Formula & Symmetry & System & experiment & Theory & Remark & Result \\
\hline
CO/CoSi(100), Co/Si-terminated surface & - & 1.17 nm² cell & - & rev-vdW-DF2 & not checked against measurements; a forced packing, past saturation & mean adsorption energy (per adsorbate, negative for favorable adsorption) at a surface density of 13.7 nm⁻² -0.87 eV; mean adsorption energy (per adsorbate, negative for favorable adsorption) at a surface density of 15.4 nm⁻² -0.61 eV \\
w-CoO(0001) with a bridging OH density of 5.7 × 10¹⁴ cm⁻² (Co native oxide model) & - & MoO2Cl2 adsorbed on a full inhibitor layer of acetic acid (bound by AcOH + OH* → C2H3O2* + H2O; 5.7 per nm²), less one molecule per cell,, 1.40 nm² cell & - & optB88-vdW//r²SCAN+rVV10 & not checked against measurements; includes a rearrangement of the surface; this method nearly closes the oxide's gap & molecular adsorption energy (negative if bound) -1.87 eV \\
Ir$_3$La$_7$ & P6$_3$mc & - & a = 10.235, c = 6.473 Å (D10_2) & DFT (r2SCAN) & - & cell parameter a 10.158 angstrom; cell length c 6.621 angstrom \\
t-phase ZrO$_2$ (space group P42/nmc) & - & clamped to the polar phase's (001) plane at -2% biaxial strain, in its own lowest orientation & - & DFT (PBEsol) & not checked against measurements & average ion-clamped dielectric constant ε$_∞$ 5.61 \\
bare Ru(0001) surface & - & isopropoxodimethylaluminium adsorbed on a full inhibitor layer of aniline (bound by aniline → C6H6N* + ½ H2; 1.9 per nm²), less one molecule per cell,, 1.57 nm² cell, gas at 10 Pa & - & transition-state theory on optB88-vdW//r²SCAN+rVV10 & not checked against measurements; with estimated vibrations & log10(θ) at adsorption-desorption equilibrium for the intact molecule, 250 °C, reactions ignored 0.0 \\
iridium & Fm-3m & under a constant hydrostatic tension of 2 GPa, in tension along [100], other stresses relaxed, stress and strain counted from the hydrostatic state & - & DFT (r2SCAN) & - & lowest vibrational frequency of a small supercell strained 10% in tension (rigid translations removed, imaginary shown as negative) 1.25 THz \\
N-doped Pca2₁ HfO$_2$ with N substituting on 6.25% of the anion sublattice and compensating O vacancies on 3.12% of O sites & - & stress-free, Hf32O58N4 cell & - & DFT (PBEsol) & not checked against measurements & polycrystalline bulk modulus in the Hill approximation 220 GPa; G$_H$ 102 GPa \\
indium gallium oxide (amorphous, 3 In per 1 Ga) & - & O atom (bonded to 4 In; 2.67 Å from the defect) at an O vacancy holding one H (charge +1; as H on metal; the missing O was bonded to 4 In; nearest metals In at 2.0 Å, In at 2.4 Å, In at 2.5 Å, In at 2.6 Å and In at 3.2 Å) & - & LAK on r²SCAN geometries & such values missed their lab check; a learned potential made the glass & C_Q(¹⁷O) -2.68 MHz \\